Computed values

crystal, symmetry, system, method, remark, result
amorphous gallium zinc oxide with an atomic Ga:Zn ratio of 5:1, -, "Zn atom (neighbours O at 1.98, 1.99, 1.99 and 2.03 Å; nearest metal Ga at 3.06 Å), sample 3, generated by quenching, no defect introduced", r2SCAN, not checked against measurements; a learned potential made the glass, Zn 1s XPS binding energy shift (initial-state approximation) referenced to the mean of all Zn sites in the defect-free film -0.01 eV
"amorphous mixed oxide of indium, gallium and zinc in the atomic proportions 1:1:2", -, "O atom (bonded to 2 In and 2 Zn; 2.72 Å from the defect) at an O vacancy (charge 0; the missing O was bonded to 2 In and 1 Ga; nearest metals Ga at 1.5 Å, In at 1.7 Å, In at 2.2 Å, Ga at 3.3 Å and Ga at 3.5 Å)", r2SCAN, such values missed their lab check; a learned potential made the glass, ¹⁷O quadrupole coupling C_Q (eQV_zz/h) -3.73 MHz; asymmetry parameter η of the electric field gradient tensor 0.66
(101) surface of α-cristobalite SiO2 with 4.9 Q³ silanols per nm², -, "reaction O-BCl2* + N2H4 → O-BCl(NHNH2)* + HCl (co-reactant's ligand exchange; following O-H* + BCl3 → O-BCl2* + HCl; the grafted B is bonded to one O of the surface), 1.63 nm² supercell", HSE06-D3(BJ)//r2SCAN+rVV10 with a ωB97M-V cluster correction, r2SCAN+rVV10 missed its lab check on barriers; the saddle covers only part of the step, "forward barrier from the adsorbed state 0.96 eV; E(TS) − E(separated reactants) -0.78 eV; overall barrier Eb (biggest climb from any state to a downstream state, up to and including desorption) 1.34 eV"
the aqueous cleavage of the Al-O bond of Al(OH)2(H2O)-OSi(OH)3 (a cluster model of a silicate of Al) by H3PO4, -, "3 further explicit waters, etchant at 1 mol/L, a path on which the metal first binds the new group", LC-ωPBE-D3(BJ)/SMD//B3LYP-D4, "this method missed its lab check; the change with temperature is unreliable; the metal has fewer neighbors than in many solids, so may react far more easily than its film; the metal may hold too few waters; ωB97M-V's barriers on metals are below measured ones; forms with a further bridge, which can be much lower, were left out", log10(k_Eyring/s⁻¹) per bond at 80 °C with 1 mol/L etchant 5.9; log10(k_Eyring/s⁻¹) per bond at 160 °C with 1 mol/L etchant 7.2
abstraction InCl3(g) + GeH3(g) → InCl2(g) + GeH3Cl(g), -, -, PW6B95-D3(BJ)//ωB97X-D3(BJ), -, enthalpy of reaction at 298 K -58.7 kJ/mol
"NH2/NH3-terminated GaN(0001) (3:1 ratio, one ligand on every top Ga)", -, "etch step *Ga + *NH2 + HBr(g) → *Ga-Br + NH3(g) (HBr turning NH2 into NH3), 1.05 nm² surface cell", r2SCAN+rVV10, not checked against measurements; a higher saddle may lie on the way; the polar slab has an unscreened field; the saddle covers only a later part of the step; the saddle may be that of another motion, activation barrier relative to the initial state 1.17 eV; energy of the TS referenced to the separated reactants 0.09 eV
molybdenum monophosphide, P-6m2, "free-standing (0001) nanofilm (thickness 3.02 nm), 19-atomic-layer slab, Mo termination on both surfaces, ordered O overlayer adsorbed on the upper one at a coverage of 5.5 atoms/nm², 300 K, current ∥ [11-20]", r2SCAN, not checked against measurements, ballistic-limit G/W 21.0 G₀/nm; conductance per unit cross-section in the ballistic limit 0.538 ×10¹⁵ S/m²; ballistic conductance per unit area normalised by its bulk value 0.897; conductivity normalised by its bulk value at the same constant τ 0.633; ballistic conductance normalized to the clean-film value in the same crystallographic direction 0.941
amorphous indium zinc oxide with an atomic In:Zn ratio of 5:1, -, "O atom (bonded to 2 In and 1 Zn; to 2 In and 2 Zn without the defect; 1.97 Å from the defect) at an O vacancy (charge +2; the missing O was bonded to 3 In and 1 Zn; nearest metals Zn at 2.1 Å, In at 2.4 Å, In at 2.5 Å, In at 2.6 Å and In at 3.1 Å)", r2SCAN, "not checked against measurements; a learned potential made the glass; without the cell's charged background, about 0.2 eV higher per unit of positive charge; with the core hole its sign may differ", O 1s XPS binding energy shift (initial-state approximation) referenced to the mean of all O sites in the defect-free film -0.17 eV; initial-state O 1s core-level binding energy shift relative to the same atom in the defect-free structure -0.50 eV
"Ge(111), with one F on each top Ge atom", -, "etch step (*Ge)2GeF2 + H2O(g) → (*Ge)GeF2(OH) + *GeH (H2O breaking the Ge-Ge back bond; once the site has reacted with 1 F2), 1.25 nm² cell", r2SCAN+rVV10, an adsorbed atom starts beneath the surface, change in outward dipole moment per cell from the initial surface to the transition state 0.28 e Å; Hirshfeld charge on the reacting O atom at the transition state -0.19 e; Hirshfeld charge on the reacting H atom at the transition state 0.01 e; change in outward dipole moment per cell from the initial surface to the adsorbed products 0.18 e Å
α-Al2O3, R-3c, "Ge on Al's site next to Si on Al's site, charge +1, spin 1/2, about C1 symmetry, nucleus: Si with 6 O at 1.73 to 1.88 Å, part of the defect, 3.69 Å from the atom with the most spin", HSE06, this charge is never the stable one; the isotropic part lacks core polarization, weakest principal silicon-29 hyperfine coupling -14.2 MHz; ²⁹Si A-tensor principal component of second-largest magnitude -14.5 MHz; ²⁹Si A-tensor eigenvalue of greatest magnitude -16.7 MHz
"Cu(CH3CH(CH3)NC(CH2)NCH(CH3)CH3)(ads) → Cu(ads) + CH3CH(CH3)NC(CH2)NCH(CH3)CH3(ads) on η2-CuAl(001) (mixed Al/Cu termination, cell axes ordered b < c < a)", -, -, harmonic transition-state theory on optB88-vdW//rev-vdW-DF2, the same calculation in rev-vdW-DF2 missed its lab check on barriers, "log10 of the forward rate coefficient in s⁻¹ at 200 °C 3.8; log10 of the forward rate coefficient in s⁻¹ at 300 °C 5.5; log10 of the forward rate coefficient in s⁻¹ at 400 °C 6.6; log10 of the reverse rate constant in s⁻¹ at 300 °C, per site at unit coverages 5.5"
amorphous HfO2 with 6.7 F per nm², -, "F atom (bonded to Xe) of intact adsorbed XeF2, coverage 0.84 per nm²", PBEsol ΔSCF on r2SCAN+rVV10 geometries, "not checked against measurements; one small patch, and a learned potential made the glass; the surface is metastable, as it has a lower form; at best metastable, as a reacted form is lower; less sure, as electrons probably drifted into a level that the hole pulls down", "EB(F 1s) − EB(F 1s, F bonded to Xe in XeF2 gas) -0.72 eV"
amorphous indium zinc oxide with an atomic In:Zn ratio of 1:5, -, "O atom (bonded to 1 In and 3 Zn; 3.01 Å from the defect) at interstitial H (charge -1; as a hydroxyl; nearest metals Zn at 2.4 Å, Zn at 2.4 Å, Zn at 2.5 Å, Zn at 2.6 Å and Zn at 2.6 Å)", HSE06 on r2SCAN geometries, "such values missed their lab check; a learned potential made the glass; it may ionize in a larger cell; metals trap two of the electrons, and in HSE06 such forms are almost never as stable as charge +1; includes a lasting rearrangement of the glass", ¹⁷O quadrupole coupling C_Q (eQV_zz/h) -2.53 MHz
uncovered (111) face of CoSi2 with a terminal silicon–cobalt–silicon trilayer, -, "surface Si atom (bonded to 3 Co and 3 Si, and to B of the adsorbate; level with the adsorbate-free surface's top heavy atom) beside intact adsorbed BH3, adsorbed at a surface density of 0.91 × 10¹⁴ per cm²", r2SCAN on r2SCAN+rVV10 geometries, -, atoms-in-molecules (AIM) charge on Si in the ground state 0.61 e; atoms-in-molecules (AIM) charge on Si with the core vacancy present and its charge counted -0.56 e
H3PO4-mediated Si–O bond scission in the SiO2 model cluster Si(OH)2F-OSi(OH)3 in water, -, "1 explicit waters beyond the reactants, c(etchant) = 1 mol/L, associative", PBE0-D3(BJ)/SMD//B3LYP-D4, this method missed its lab check; the change with temperature is unreliable, log10(k_Eyring/s⁻¹) per bond at 80 °C with 1 mol/L etchant 3.4; log10(k_Eyring/s⁻¹) per bond at 160 °C with 1 mol/L etchant 3.2
"ZrF4 (β polymorph), (-111) surface", -, "ligand transfer F* + Zn(C2H5)2 → C2H5* + ZnF(C2H5), which hands C2H5 to a top Zr atom (originally bonded to 6 F), 1.80 nm² surface cell", HSE06-D3(BJ)//r2SCAN+rVV10, r2SCAN+rVV10 missed its lab check on barriers; a lower path may exist; the product has a lower form, largest cumulative energy rise from any state to a later one on the reaction and desorption pathway 2.48 eV
HCHO* → HCO* + H* on Mo(110) precovered with 1.7 C6H6/nm², -, surface cell area 1.75 nm², RPBE//rev-vdW-DF2, any barrier to entering the layer is left out, "apparent activation barrier, referenced to the gas-phase reactant -1.03 eV"
TiN(111) surface with every next-layer N site occupied by NH, -, "reaction N-Ti(NEtMe)3* + NH3 → N-Ti(NH2)(NEtMe)2* + HNEtMe (co-reactant's ligand exchange; following N-H* + Ti(NEtMe)4 → N-Ti(NEtMe)3* + HNEtMe; the grafted Ti is bonded to one N of the surface), 0.93 nm² surface cell", RPBE//r2SCAN+rVV10, not checked against measurements, "precursor-state adsorption energy before reaction (negative = bound) 0.11 eV; net reaction energy including product desorption, from separated reactants to separated products -0.27 eV; reaction energy ΔE, separated reactants → adsorbed products (before desorption) 0.53 eV; desorption energy of the gaseous product -0.80 eV"
amorphous In-Ga-Zn oxide (In:Ga:Zn = 1:2:1), -, "O atom (bonded to 2 In and 1 Ga; 3.62 Å from the defect) at interstitial H (charge -1; as a hydroxyl; nearest metals Ga at 2.4 Å, Ga at 2.5 Å, In at 3.1 Å, Ga at 3.3 Å and Ga at 3.3 Å)", HSE06 on r2SCAN geometries, "such values missed their lab check; a learned potential made the glass; metals trap two of the electrons, and in HSE06 such forms are almost never as stable as charge +1; includes a lasting rearrangement of the glass", ¹⁷O quadrupole coupling C_Q (eQV_zz/h) 4.73 MHz
diamond (carbon), -, "substitutional Mn atom, charge +1, spin 1, about C3v symmetry, nucleus: C with 4 C at 1.54 to 1.55 Å, 2.97 Å from the atom with the most spin, mean of 12 alike", HSE06, -, smallest-magnitude principal component of the carbon-13 HFC tensor 0.69 MHz; ¹³C hyperfine tensor eigenvalue with the second-largest absolute value -1.80 MHz; largest-magnitude principal value of the ¹³C hyperfine tensor -2.15 MHz; core-polarization contribution to the ¹³C isotropic hyperfine coupling constant 0.19 MHz
"MFM capacitor at V = 0 (film: Pca21 Hf0.5Zr0.5O2 (001), both electrodes: Mo (110))", -, "8 cation planes thick, ordered alloy, bcc Mo strained to fit the film, abrupt single-domain model, polarization counted from cubic fluorite, with Nb in place of the metal of the electrode's first plane at its top interface, polarized away from the top interface, planes counted from the interface that the polarization points away from", r2SCAN+rVV10, not checked against measurements, average cation Bader charge in cation layer 7 2.66 e; average cation Bader charge in cation layer 8 2.25 e
amorphous indium zinc oxide with an atomic In:Zn ratio of 1:1, -, "O atom (bonded to 1 In and 3 Zn at 1.97 to 2.23 Å), sample 5, generated by quenching, no defect introduced", HSE06 on r2SCAN geometries, such values missed their lab check; a learned potential made the glass, ¹⁷O quadrupole coupling C_Q (eQV_zz/h) -1.87 MHz
amorphous-phase Ga2O3, -, "O atom (neighbours Ga at 1.84 Å (which has 4 O), Ga at 1.92 Å (5 O), Ga at 1.98 Å (3 O); 3.33 Å from the defect) at an O vacancy holding one H (charge 0; as H on metal; the missing O was bonded to 3 Ga; nearest metals Ga at 1.7 Å, Ga at 2.5 Å, Ga at 2.7 Å, Ga at 3.2 Å and Ga at 3.7 Å)", LAK on r2SCAN geometries, a learned potential made the glass; this form is never the stable one in HSE06, local s spin magnetization inside the PAW sphere 0.010 electrons; p-projected spin density integrated over the atomic PAW sphere 0.054 electrons
single zinc adatom at a close-packed step of Rh(100), -, -, RPBE, -, energy at the lower step edge relative to the terrace -0.249 eV
BeO, P63mc, "(0001) surface, wurtzite structure, 21.9 Å slab, with a stepped cut in a cell of 5.39 × 5.39 Å at 60°, on one of the slab's two faces, for the O atom 0.54 Å below the outermost atom", r2SCAN, may depend on the slab's thickness, net Bader charge -1.74 e; shortest oxygen-beryllium distance 1.561 Å
CH3CH(CH3)OH* on cod-precovered Ru(0001) (1.3 cod/nm²), -, "1.59 nm² cell, cod: 1,5-cyclooctadiene", r2SCAN+rVV10//rev-vdW-DF2, the same calculation in rev-vdW-DF2 missed its lab check on clean surfaces, "adsorption energy, with more negative values meaning stronger binding -0.92 eV"
clean tantalum (110) surface, -, "ordered monolayer of the amine C6H7N (R-NH2 → RNH2*, R = phenyl), molecules packed at 3.72 per nm², 2 to a cell", BEEF-vdW on rev-vdW-DF2 geometries, "not checked against measurements; a ring has leant over, and binds through its carbons", "ΔE_rxn per molecule (vs uncoated surface + gas, negative if favourable) -1.00 eV"
gas-phase ion-pair formation e⁻ + NiH(dmamp) → Ni(dmamp)⁺ + H⁻ + e⁻, -, dmamp: 1-dimethylamino-2-methyl-2-propoxo, r2SCAN-D4//ωB97X-D3(BJ), not checked against measurements, thermodynamic energy threshold E_thr at 0 K 8.41 eV
a-ZrO2/a-Al2O3 stack, -, O atom (bonded to 3 Zr at 1.99 to 2.12 Å; 2.6 Å from the defect's centre; 1.5 Å into the amorphous ZrO2 from the interface) at an O vacancy (charge +2; 1.9 Å into the amorphous ZrO2 from the interface) in a stack, HSE06 ΔSCF, atoms' shifts narrowly missed their lab check; one small model of the interface; includes a wider rearrangement of the stack; atoms move off their sites; the defect has rebonded away from its first site, "EB(O 1s, with defect) − EB(O 1s, same atom without defect) 0.36 eV"
formation of AlI2* and I* from AlI3* on the Al/Co-terminated CoAl(110) slab with CO preadsorbed at a surface density of 6.6 nm⁻², -, surface cell area 0.91 nm², harmonic transition-state theory on r2SCAN+rVV10//rev-vdW-DF2, "the same calculation in rev-vdW-DF2 missed its lab check on clean surfaces' barriers; the saddle has no imaginary mode on a rigid slab; the layer rearranges into a higher form than its reference, and a lower one may exist; the slab's lower magnetic state isn't used; may be too fast, as any rise to the separated fragments isn't counted", "log10 of the forward rate coefficient in s⁻¹ at 200 °C 6.8; log10 of the forward rate coefficient in s⁻¹ at 300 °C 7.7; log10 of the forward rate coefficient in s⁻¹ at 400 °C 8.3; log10 of the reactive sticking probability at 300 °C, assuming no blocking by the layer 0.0"
"Si0.5Ge0.5(100) with OH bonded to each dimer's Si and H bonded to its Ge, alternating from side to side along the dimer row", -, "band of the O-H stretch of OH bonded to Si (3 modes per cell) at the reacting site before the step O-H* + HfCl4 → O-HfCl3* + HCl, cell area 1.2 nm²", r2SCAN+rVV10, one random arrangement of the alloy, ν̃_harm of the band's lowest-wavenumber component 3797 cm-1; harmonic frequency ω of the band's highest-frequency mode 3804 cm-1
amorphous gallium zinc oxide with an atomic Ga:Zn ratio of 1:1, -, "O atom (bonded to 2 Ga and 1 Zn; 3.27 Å from the defect) at an O vacancy (charge 0; the missing O was bonded to 1 Ga and 2 Zn; nearest metals Ga at 1.4 Å, Zn at 1.5 Å, Zn at 1.8 Å, Ga at 3.3 Å and Ga at 3.4 Å)", HSE06 on r2SCAN geometries, such values missed their lab check; a learned potential made the glass, ¹⁷O quadrupole coupling C_Q (eQV_zz/h) 5.06 MHz